Calculated properties

At the OFR2 level, MnRhCoAl (space group F-43m) shows a net magnetization of 1.01 μ_B/atom.
At the rMS-RPBEl level, lead iron tantalate (Pb2FeTaO6) (space group P4/mmm) (remark: not the ground state) shows a net magnetization of 0.47 μ_B/atom.
At the DFT (r2SCAN) level, CrCo3Sb4 (space group P-3m1) (↑↑↓) shows a net magnetization of 0.16 μ_B/atom.
At the optPBE-vdW level, TiCr2Pt9 (space group P4/mmm) shows a net magnetization of 0.46 μ_B/atom.
At the DFT-PBEsol level, Co3Fe2Pt (space group P3m1) shows a net magnetization of 1.76 μ_B/atom.
At the DFT-PBEsol level, CoCu6 (space group R-3m) shows a net magnetization of 0.20 μ_B/atom.
At the HLE17 level, Rb2VF4 (space group I4/mmm) (ferromagnetic alignment) shows a net magnetization of 0.43 μ_B/atom.
At the DFT (r2SCAN) level, Hf4Mn (space group Ibam) ((001) biaxial strain, ε_∥ = +1%, ε_⊥ = 0) shows a net magnetization of 0.25 μ_B/atom.
At the hybrid DFT (HSE06) level, Fe2PdB2 (space group P4/mbm) shows a net magnetization of 1.13 μ_B/atom.
According to AM05, Hf2Mn3Ir (space group R-3m) (spins 120° order) has a net magnetization of 0.00 μ_B/atom.
At the DFT-PBEsol level, Co2NiAl5 (space group R-3m) (under 4.5 GPa) shows a net magnetization of 0.37 μ_B/atom.
At the DFT-PBEsol level, CsCrSb2S7 (space group C2) (spins up-up-down) shows a net magnetization of 0.09 μ_B/atom.
According to rVV10, C4H12Br4FeP (space group F-43m) (under 0.5 GPa) has a net magnetization of 0.23 μ_B/atom.
According to WC, MnCoCdSi (space group P4mm) (under biaxial strain of +3.6% in the (100) plane) has a net magnetization of 0.65 μ_B/atom.
According to hybrid DFT (HSE06), Mn8C (space group Fm-3m) has a net magnetization of 3.67 μ_B/atom.
At the DFT (LDA) level, TaCo6Ti5 (space group Cmmm) (remark: doubtful) shows a net magnetization of 0.00 μ_B/atom.
At the HSE06+D3(BJ) level, Mo3VS8 (space group P-6m2) (under biaxial strain of +1.5% in the (0001) plane) shows a net magnetization of 0.08 μ_B/atom.
According to DFT (r2SCAN), CuCoP2O7 (space group C2) (under 16 GPa) (remark: doubtful) has a net magnetization of 0.36 μ_B/atom.
According to DFT-PBEsol, Mn2FeGaN (space group P4/mmm) (remark: doubtful: it relaxed to a cell whose proportions differ from the given one's by over 8%) has a net magnetization of 0.50 μ_B/atom.
According to PBEsol+SOC, americium dioxide (AmO2) (space group I41/amd) has a net magnetization of 1.54 μ_B/atom.
According to DFT (LDA), RbMgCrI6 (space group P312) has a net magnetization of 0.33 μ_B/atom.
At the HSEsol level, CrRuIrGa (space group R3m) (under uniaxial strain of +2% in the [1-100] direction, other dimensions fixed) shows a net magnetization of 0.00 μ_B/atom.
At the rev-vdW-DF2 level, MoReTe4 (space group P-6m2) shows a net magnetization of 0.07 μ_B/atom.
At the LAK level, CrRuFeAl (space group F-43m) shows a net magnetization of 0.84 μ_B/atom.